First-principles data

[PBEsol] Si: silicon with 1 P added and 3 Si removed, in charge state −1, structure f94a6b: ΔE vs. initial structure = -0.15 eV